DFT results

At the optB88-vdW//rev-vdW-DF2 level, the surface reaction NH2N_ads → NHN_ads + H_ads on single-crystal Mo(110) (remark: the same calculation in rev-vdW-DF2 missed its lab check) shows an activation barrier from the adsorbed reactant of 1.12 eV.

According to HSE06-D3(BJ)//r²SCAN+rVV10, the reaction SiMe3(NEt2) → SiMe3* + NEt2* (SiMe3(NEt2) = (diethylamino)trimethylsilane) on amorphous Al2O3 with 7.2 OH per nm² (1.11 nm² cell) (remark: r2SCAN+rVV10 missed its lab check on barriers; one patch of a glass that a learned potential made; the slab has a lower form) has an activation barrier (from the adsorbed state) of 1.57 eV and a transition-state energy (relative to the separated reactants) of 0.38 eV.

At the ωB97M-V//ωB97X-D3(BJ) level, the gas-phase dissociation LaCl2(NMe2)⁻ → LaCl2 + NMe2⁻ (remark: not checked against measurements) shows a dissociation energy at 0 K of 4.18 eV.

According to PBE0-D3(BJ)//ωB97X-D3(BJ), the gas-phase dissociation Ta(NtBu)(OH) → Ta(OH) + NtBu (remark: not checked against measurements) has a bond dissociation energy at 0 K of 6.08 eV.

At the rev-vdW-DF2 level, an ordered monolayer of the phosphonic acid C4H11O3P (R-PO(OH)2 → RPO3H* + H*, R = butyl, H* on a surface anion) on clean monoclinic HfO2(-111) (2.29 molecules per nm², 1 per cell) (remark: this kind of calculation missed its lab check; such tilts were far too large; protons moved, so the layer isn't quite the equation's product) shows a tilt of the tails from the surface normal of 86 degrees.

At the r²SCAN + Landauer transport level, the hcp Ru(0001) / 12.3 S atoms per nm² / hcp Ru(0001) junction (listed from the bottom up, close-packed rows parallel) (remark: this method missed its lab check on sharp joins of pure metals; an idealized interface) shows a specific resistance of 0.864 fΩ m², a mean electron reflection probability of 59.4 % and a Landauer conductance per area of 0.6883 ×10¹⁵ S/m².

According to HSE06, a near-interface O vacancy with incorporated NH in model 2 of the a-SiO2/a-InGaZnO4 stack (1.7 Å into the amorphous SiO2 from interface 1) (remark: one site in one model; one charge is only metastable; the passivant doesn't stay bonded at the defect; includes a wider rearrangement of the stack; this method missed its lab check) has a transition level above valence band of amorphous InGaZnO4 (+4/+3) of -0.77 eV.

According to RPBE, lattice diffusion of Zn in fcc Cu (remark: the same calculation in r2SCAN missed its lab check) has an energy of the substitutional Zn above the most stable state of Zn there of 0.00 eV and an energy of the pair of substitutional Zn and a vacancy on Cu sites above the most stable state of Zn there of 0.94 eV.

At the r²SCAN ΔSCF on r²SCAN+rVV10 geometries level, an O atom (bonded to H and C; donating an H bond to O) of intact adsorbed acetylacetone (enol) on adsorbate-free (111) surface of CoSi2 with Si/Co/Si as its top three atomic layers (coverage 0.91 per nm²) (remark: its lab check passed, but had no case like this) shows a core-level O 1s binding energy (from the Fermi level, calibrated to one measured line) of 532.91 eV.

According to DD-PBE0, two H at a single O vacancy site in amorphous In Ga Zn oxide with In, Ga and Zn in the atomic ratio 1:3:6 (8 sampled sites that can trap electrons, Fermi level at the conduction band minimum) (remark: a learned potential made the glass; not checked against measurements) has a share of sites whose stable charge is 0 of 88 % and a share of sites whose stable charge is +2 of 12 %.

According to CCSD(T)//ωB97X-D3(BJ), gaseous RuO(OH)2 (name: dihydroxooxoruthenium) (remark: not checked against measurements; a ground state's spin is unsure) has an adiabatic ionization energy of 9.11 eV, a vertical electron affinity of 1.98 eV and an adiabatic electron affinity of 2.20 eV.

At the RPBE//r²SCAN+rVV10 level, the reaction HF(g) → F(surface) + 1/2 H2(g) on TiN(111), with a full layer of O in the places of the next N, after adsorbing 9.7 F per nm² (0.93 nm² cell) (remark: not checked against measurements; a rebuilt layer, which a real surface needn't reach) shows a mean reaction energy (from zero up to this coverage) of -0.67 eV.

According to ωB97M-V//ωB97X-D3(BJ), gaseous CoMe(CO) (name: carbonyl(methyl)cobalt) (remark: spin-contaminated) has a change in the anion's energy on relaxing from the neutral's geometry of -0.23 eV.

According to HSE06//r²SCAN+rVV10, Si(111)(2×2) + 3.9 H/nm², adsorbed on the bare adatom–rest-atom surface (1.53 nm² cell) (remark: r2SCAN+rVV10 missed its lab check on level shifts) has a highest occupied level of the slab (relative to vacuum) of -4.98 eV and a lowest unoccupied level of the slab (relative to vacuum) of -3.62 eV.

According to B2GP-PLYP-D3(BJ)//ωB97X-D3(BJ), the gas-phase ion-pair formation e⁻ + NbF4(NHMe) → NbF4⁻ + NHMe⁺ (rearranged) + e⁻ (remark: not checked against measurements) has a thermochemical threshold energy at 0 K of 7.78 eV.

At the PW6B95-D3(BJ)//ωB97X-D3(BJ) level, the product complex of the gas-phase abstraction TaH3Cp2 + OH → TaH2Cp2 + H2O (doublet) (remark: not checked against measurements; strong spin-orbit coupling is left out) shows an enthalpy at 298 K relative to the separated reactants of -246.5 kJ/mol.

At the dielectric-dependent range-separated hybrid r²SCAN level, substrate-free 1L 2H-WSe2 with one In adatom (remark: such values missed their lab check) shows a transition level above valence band (+1/0) of 1.71 eV, a transition level below conduction band (+1/0) of 0.87 eV and a transition level relative to the vacuum level (+1/0) of -4.06 eV.

At the r²SCAN level, interstitial C diffusion in niobium (Im-3m) (at the highest saddle for diffusion in three dimensions, C next to 4 Nb) shows a vibrational energy ħω of C in the fixed host (lower of two modes across the path) of 74 meV and a vibrational energy ħω of C in the fixed host (higher of two modes across the path) of 74 meV.

According to r²SCAN, an O atom (bonded to 2 In and 2 Zn; 2.71 Å from the defect) at an O vacancy (charge 0; the missing O was bonded to 4 Zn; nearest metals Zn at 1.7 Å, Zn at 1.9 Å, Zn at 2.1 Å, Zn at 2.8 Å and Zn at 2.9 Å) in amorphous oxide of In and Zn in the atomic ratio 1:5 (remark: such values missed their lab check; a learned potential made the glass; it may ionize in a larger cell) has a quadrupole coupling C_Q of ¹⁷O of 3.33 MHz and a field-gradient asymmetry η of 0.57.

According to r²SCAN+rVV10, planar-constrained hexagonal h-GaN with 25% of the cations replaced by Ca and 25% by Ti (stress-free, one quasi-random Ga24Ca12Ti12N48 cell) has a mean Bader charge of Ga of 1.64 e, a mean Bader charge of Ca of 1.43 e, a mean Bader charge of Ti of 2.03 e and a mean Bader charge of N of -1.69 e.

According to GGA-PBEsol, interstitial-type O defect in an electrode/dielectric/electrode stack of TaN(001) and amorphous SiO2 with 4.0 more O per square nanometre (2.1 Å from the electrode's outer plane at interface 2, 8.0×10¹³ per cm²) (remark: one site in one model; its own relaxation would lower it; not checked against measurements) has a formation energy at the electrode's Fermi level (against O2 molecules) of -3.43 eV.

According to RPBE, SiH4 adsorbed on bare Ni(111) (coverage 1.20 per nm², reacted: split into SiH3 (on Ni) and H (on Ni), 1 Si-H bond opened) (remark: the same calculation in r2SCAN+rVV10 missed its lab check) has a reactive adsorption energy from the gas (negative if exothermic) of -1.46 eV.

At the rev-vdW-DF2 level, the reaction Ir(EtCp)(cod)* → Ir(cyclo[C(CHCH3)CHCHCHCH])(cod)* + H* on Si-terminated IrSi(011) (axes b < a < c) (cod: 1,5-cyclooctadiene) (remark: this method missed its lab check; the barrier may be too low, as DFT didn't follow the whole path; the barrier may be far too high, as the path may not begin at the reactant's lowest pose) shows an activation barrier from the adsorbed reactant of 1.02 eV and an energy of the transition state relative to the gas-phase reactant of -0.37 eV.

According to GGA-PBEsol, the V_O-C_O associate in bixbyite indium oxide (Ia-3) (in the lowest form on its migration path) (remark: depends on the cell's size; a rival form or path lies close; not checked against measurements) has a relaxation volume (charge 0) of 8.3 Å³.

According to r²SCAN, a Zn atom (bonded to 4 O; 2.36 Å from the defect) at interstitial H (charge -1; as a hydroxyl; nearest metals Zn at 2.4 Å, Zn at 2.4 Å, In at 2.6 Å, In at 2.7 Å and In at 2.9 Å) in amorphous In-Ga-Zn-O (In:Ga:Zn = 3:1:2) (remark: not checked against measurements; a learned potential made the glass; the structure isn't a minimum in HSE06; it may ionize in a larger cell; metals trap two of the electrons, and in HSE06 such forms are almost never as stable as charge +1; includes a lasting rearrangement of the glass; without the cell's charged background, about 0.2 eV higher per unit of positive charge; with the core hole its sign may differ) has an initial-state Zn 1s binding-energy shift (relative to its element's mean in the defect-free film) of 0.10 eV and an initial-state Zn 1s binding-energy shift (relative to the same atom without the defect) of -0.17 eV.

At the GGA-PBEsol level, wurtzite AlN with La on 8.33% of the cation sites ((0001) film at +1% biaxial strain, one quasi-random Al44La4N48 cell) (remark: not checked against measurements) shows a static permittivity perpendicular to c (at fixed strain) of 10.21 and a static permittivity along c (at fixed strain) of 12.37.

According to HSE06 on r²SCAN geometries, an O atom (bonded to 2 In and 1 Ga; 3.32 Å from the defect) at an O vacancy holding two H (charge +2; as one H on metal and a hydroxyl; the missing O was bonded to 2 In and 2 Zn; nearest metals Zn at 1.9 Å, Zn at 2.0 Å, In at 2.3 Å, In at 2.7 Å and Ga at 3.5 Å) in underdense amorphous InGaZnO4 of density 5.24 g/cm³ (remark: such values missed their lab check; a learned potential made the glass) has a quadrupole coupling C_Q of ¹⁷O of 4.99 MHz.

According to PBE0-D3(BJ)//ωB97X-D3(BJ), dissociative electron attachment to gas-phase SiHI yielding H⁻ and SiI (remark: not checked against measurements) has a thermochemical threshold energy at 0 K of 2.31 eV.

At the HSE06 level, the H_i-Ge_Ga associate in wurtzite gallium nitride (P6_3mc) (in its lowest form at each charge) (remark: not checked against measurements) shows a lowest principal value of the elastic dipole (positive if it expands the crystal) (charge 0) of -0.3 eV, a middle principal value of the elastic dipole (positive if it expands the crystal) (charge 0) of 2.3 eV and a highest principal value of the elastic dipole (positive if it expands the crystal) (charge 0) of 4.7 eV.

According to r²SCAN+rVV10, the reaction C3H9Si* + H2O → C3H10OSi + H* at a full inhibitor layer of (dimethylamino)trimethylsilane (bound by SiMe3(NMe2) + H* → SiC3H9* + C2H7N; 2.8 per nm²) on Cu2O(100) with 5.6×10¹⁴ cm⁻² bridging OH (copper native oxide model) (1.43 nm² cell) has a Si-O distance at the transition state (a bond that the reaction forms) of 2.02 Å, a H-O distance at the transition state (a bond that the reaction forms) of 1.07 Å, a O-H distance at the transition state (a bond that the reaction breaks) of 1.41 Å, a Si-O distance at the transition state (a bond that the reaction breaks) of 1.87 Å and a lower bound on the transition state's imaginary frequency of 329 cm-1.

According to GGA-PBEsol, Pt9Sc5Si7 (P-6) (r2SCAN structure) has a product ρλ of resistivity and mean free path (constant mean free path, along a) of 100 ×10⁻¹⁶ Ω m², a product ρλ of resistivity and mean free path (constant mean free path, along c) of 45.3 ×10⁻¹⁶ Ω m² and a product ρλ of resistivity and mean free path (constant mean free path, from the conductivity's mean over directions) of 71.4 ×10⁻¹⁶ Ω m².

According to r²SCAN ΔSCF, a Ti atom (bonded to 2 O at 1.86 to 2.00 Å and 5 N at 2.10 to 2.42 Å; bonded to the added O; in the electrode's outer plane) at interstitial O (1.9 Å into the amorphous ZrO2 from the electrode's outer plane) in a stack of amorphous ZrO2 between TiN(001) electrodes with 5.2 more O per nm² (remark: atoms' shifts narrowly missed their lab check; one small model of the interface; includes a wider rearrangement of the stack) has a core-level Ti 2p binding-energy shift (relative to the same atom without the defect) of 0.29 eV.